First-principles data

r²SCAN+rVV10 run on Rb2Te3 (rubidium telluride) (Pnma) finished: net magnetic moment μ = 0.0 μB per atom
r2SCAN meta-GGA run on Cr5Se7Cl (R3m) finished: net magnetic moment μ = 1.2 μB per atom
r2SCAN meta-GGA run on BaMnFeAs2 (I-4m2) finished: net magnetic moment μ = 0.2 μB per atom
r2SCAN meta-GGA run on LiMgMn6O8 (lithium magnesium manganese oxide) (Fm-3m) finished: net magnetic moment μ = 0.6 μB per atom
r2SCAN meta-GGA run on intermetallic Nb2CrAu2 (I4/mmm) finished: net magnetic moment μ = 0.0 μB per atom
r2SCAN meta-GGA run on Fe6Ga2C (iron gallium carbide) (Fm-3m) finished: net magnetic moment μ = 0.0 μB per atom
r2SCAN meta-GGA run on SrMn2H6 (strontium manganese hydride) (I4_1md) finished: net magnetic moment μ = 0.8 μB per atom
DFT (PBE) run on Hg2CdSe2Cl2 (I2_12_12_1) finished: net magnetic moment μ = 0.0 μB per atom
r2SCAN meta-GGA run on Ba2MoO4 (barium molybdenum oxide) (I4/mmm) finished: net magnetic moment μ = 0.0 μB per atom
r²SCAN+U+rVV10 run on Ca4FeO5 (calcium iron oxide) (C2/m) finished: net magnetic moment μ = 0.0 μB per atom
r2SCAN meta-GGA run on Mn3AsTe2 (R-3m) finished: net magnetic moment μ = 0.7 μB per atom
r2SCAN meta-GGA run on intermetallic Ta6FeNi2 (I4/mcm) finished: net magnetic moment μ = 0.0 μB per atom
r2SCAN meta-GGA run on RbNdZnO3 (C2/m) (remark: 4f moments left out) finished: net magnetic moment μ = 0.0 μB per atom
DFT (PBE) run on TiCl3 (titanium chloride) (P6_3/m) finished: net magnetic moment μ = 0.0 μB per atom
r²SCAN+rVV10 run on LuSCl (P4_2/mmc) finished: net magnetic moment μ = 0.0 μB per atom
r2SCAN meta-GGA run on KLi6AsSe2 (R-3m) finished: net magnetic moment μ = 0.0 μB per atom
DFT (PBE) run on intermetallic LiLuPtSn (F-43m) finished: net magnetic moment μ = 0.0 μB per atom
r2SCAN meta-GGA run on intermetallic ScZrAl4 (F-43m) finished: net magnetic moment μ = 0.0 μB per atom
r²SCAN+D4 run on CN2S2Cl2 (Cmme) finished: net magnetic moment μ = 0.0 μB per atom
r²SCAN+rVV10 run on Rb3Lu2Br9 (rubidium lutetium bromide) (P-3m1) finished: net magnetic moment μ = 0.0 μB per atom
r2SCAN meta-GGA run on Li2CoTe2 (Pmma) finished: net magnetic moment μ = 0.0 μB per atom
r²SCAN+rVV10 run on ZrTiO4 (zirconium titanium oxide) (P2/c) finished: net magnetic moment μ = 0.0 μB per atom
DFT (PBE) run on Co2GeO4 (Fd-3m) finished: net magnetic moment μ = 0.9 μB per atom
r2SCAN meta-GGA run on Ca3Mn2NiSi3 (calcium manganese nickel silicide) (P4/nmm) finished: net magnetic moment μ = 0.0 μB per atom